Task: estimate the HSE06 result for Ag5AuIn2 (I4/mmm).
Answer: DOS near EF (about ±0.2 eV) 0.256 states/eV per atom

Task: estimate the GGA-PBEsol result for Ag2AsS3 (Imm2) (-4.5% biaxial strain in the (100) plane, other dimensions held) (remark: doubtful: the average over energy may be far from the value at the Fermi level itself, and can even change the other way).
Answer: DOS near EF (about ±0.2 eV) 0.531 states/eV per atom

Q: What does HSE06 give for CuPt4Al5 (P4/m, no. 83)?
A: The DOS near EF (about ±0.2 eV) is 0.266 states/eV per atom.

Task: estimate the GGA-PBEsol result for TiTa3N4 (P-6m2, no. 187).
Answer: DOS near EF (about ±0.2 eV) 0.452 states/eV per atom

Q: What does r²SCAN give for NiAs-type TiS (+4.5% shear strain between [11-20] and [1-100])?
A: The DOS near EF (about ±0.2 eV) is 0.551 states/eV per atom, the mean magnitude of the group velocity on the Fermi surface is 2.792 10⁵ m/s, the strain energy Es is 4.468 meV per atom and the shear stress is 2.620 GPa.

Q: What does rMS-RPBEl give for Y2AlC (R-3m)?
A: The DOS near EF (about ±0.2 eV) is 0.634 states/eV per atom and the mean magnitude of the group velocity on the Fermi surface is 3.288 10⁵ m/s.

Q: What does OFR2 give for SrMgZn5 (I-4m2, no. 119) (on the lattice of SrMgAu5)?
A: The DOS near EF (about ±0.2 eV) is 0.342 states/eV per atom.

Task: estimate the r²SCAN result for Zr5In3 (Cmmm, no. 65).
Answer: DOS near EF (about ±0.2 eV) 0.844 states/eV per atom

Q: What does GGA-PBEsol give for Cu3Ir4Pb2 (P-3m1)?
A: The DOS near EF (about ±0.2 eV) is 0.557 states/eV per atom, the elastic modulus C11 is 301.4 GPa, the elastic modulus C12 is 167.0 GPa, the elastic modulus C13 is 161.6 GPa, the elastic modulus C33 is 174.7 GPa and the elastic modulus C44 is 24.09 GPa.

Task: estimate the BEEF-vdW result for GdPdZn2Al (Imm2, no. 44).
Answer: DOS near EF (about ±0.2 eV) 0.688 states/eV per atom, near-EF spin polarization -18.27 % and largest single-site spin moment (m_max) 6.747 Bohr magnetons

Task: estimate the PBEsol+SOC result for Ba2CrO4 (I4/mmm, no. 139) (on the lattice of Ba2MoO4).
Answer: DOS near EF (about ±0.2 eV) 0.536 states/eV per atom, largest single-site spin moment (m_max) 1.864 Bohr magnetons and maximum absolute local orbital moment 0.044 Bohr magnetons

Q: What does r²SCAN give for SrPtAs2 (P2/m, no. 10)?
A: The DOS near EF (about ±0.2 eV) is 0.100 states/eV per atom, the G_VRH is 30.86 GPa, the VRH Young's modulus is 79.88 GPa, the Poisson's ratio (Hill) is 0.294, the polycrystalline longitudinal sound velocity is 3.734 km s⁻¹ and the polycrystalline transverse sound velocity is 2.016 km s⁻¹.

Task: estimate the BEEF-vdW result for Zr3V2Zn (P4/mmm) (remark: not the ground state; doubtful).
Answer: DOS near EF (about ±0.2 eV) 1.652 states/eV per atom

Q: What does SCAN+rVV10 give for HfZrCoNi (Amm2, no. 38) (+1% biaxial strain in the (001) plane)?
A: The DOS near EF (about ±0.2 eV) is 0.792 states/eV per atom and the mean magnitude of the group velocity on the Fermi surface is 3.014 10⁵ m/s.

Task: estimate the LDA (VWN) result for Ti3CuAl2 (P3m1, no. 156).
Answer: DOS near EF (about ±0.2 eV) 0.988 states/eV per atom

Q: What does SOGGA give for Hg3Ag (Cmmm, no. 65)?
A: The DOS near EF (about ±0.2 eV) is 0.274 states/eV per atom and the mean magnitude of the group velocity on the Fermi surface is 11.17 10⁵ m/s.

Q: What does TM give for HfNb2N (P4/nmm) (remark: doubtful: the average over energy may be far from the value at the Fermi level itself, and can even change the other way)?
A: The DOS near EF (about ±0.2 eV) is 0.831 states/eV per atom.

Task: estimate the vdW-DF3-opt1 result for BTe (Fmm2) (on the lattice of BSe).
Answer: DOS near EF (about ±0.2 eV) 0.133 states/eV per atom

Q: What does GGA-PBEsol give for CaMg6Sc (P-6m2, no. 187) (on the lattice of CaMg6Y)?
A: The DOS near EF (about ±0.2 eV) is 0.818 states/eV per atom.

Q: What does v2-sregTM give for Sc2IrCo (Fm-3m, no. 225)?
A: The DOS near EF (about ±0.2 eV) is 0.359 states/eV per atom, the mean magnitude of the group velocity on the Fermi surface is 5.396 10⁵ m/s, the near-EF spin polarization is 18.24 % and the largest single-site spin moment (m_max) is 1.032 Bohr magnetons.

Task: estimate the HSE06 result for Sc3Se2S (Immm, no. 71) (-1% uniaxial strain along [001]).
Answer: DOS near EF (about ±0.2 eV) 0.369 states/eV per atom, strain energy Es 0.533 meV per atom and axial stress under uniaxial loading (tensile positive) -1.007 GPa

Q: What does HSE06 give for WTi3Si2Ge2 (Pmmm, no. 47)?
A: The DOS near EF (about ±0.2 eV) is 0.405 states/eV per atom.

Task: estimate the LDA result for InYO2 (P63/mmc).
Answer: DOS near EF (about ±0.2 eV) 0.206 states/eV per atom, G_VRH 39.46 GPa, VRH Young's modulus 106.7 GPa, elastic modulus C11 165.3 GPa, elastic modulus C12 75.37 GPa and elastic modulus C13 89.25 GPa

Q: What does GGA-PBEsol give for CdAs2 (P-3m1, no. 164)?
A: The DOS near EF (about ±0.2 eV) is 0.356 states/eV per atom and the mean magnitude of the group velocity on the Fermi surface is 8.359 10⁵ m/s.

Q: What does r²SCAN give for ordered Ta0.5Nb0.5Co3 (Fm-3m, no. 225) (+3% biaxial strain in the (110) plane)?
A: The DOS near EF (about ±0.2 eV) is 0.781 states/eV per atom, the strain energy Es is 33.67 meV per atom and the average of the two in-plane principal stresses (tension taken as positive) is 14.57 GPa.

Task: estimate the GGA-PBEsol result for La2AuAg3 (Pmm2, no. 25) (at 4 GPa).
Answer: DOS near EF (about ±0.2 eV) 0.892 states/eV per atom

Q: What does r2SCAN+D3(BJ)-ATM give for LaY2Sn (P4/mmm)?
A: The DOS near EF (about ±0.2 eV) is 1.205 states/eV per atom.

Task: estimate the MS-PBEl result for tetragonal rutile VO2 (at 2.5 GPa).
Answer: DOS near EF (about ±0.2 eV) 0.426 states/eV per atom, near-EF spin polarization 100 % and largest single-site spin moment (m_max) 1.134 Bohr magnetons

Task: estimate the r2SCAN+SOC result for TaNbGe3As (Cm, no. 8).
Answer: DOS near EF (about ±0.2 eV) 0.522 states/eV per atom

Q: What does PBEsol+U give for DyMn2GeSi (I4mm) (on the lattice of LaMn2GeSi) (remark: doubtful: the run may have ended in a false, metastable or unconverged electronic or spin state)?
A: The DOS near EF (about ±0.2 eV) is 1.382 states/eV per atom, the near-EF spin polarization is -67.98 % and the largest single-site spin moment (m_max) is 4.463 Bohr magnetons.

Q: What does GGA-PBEsol give for LaCdGa2Al (I-4m2)?
A: The DOS near EF (about ±0.2 eV) is 0.439 states/eV per atom, the G_VRH is 41.09 GPa, the VRH Young's modulus is 104.5 GPa, the elastic modulus C11 is 130.5 GPa, the elastic modulus C12 is 37.81 GPa and the elastic modulus C13 is 57.11 GPa.

Q: What does PBEsol+SOC give for SrCu3Zn2 (P6/mmm, no. 191) (on the lattice of SrRh3Zn2)?
A: The DOS near EF (about ±0.2 eV) is 0.361 states/eV per atom.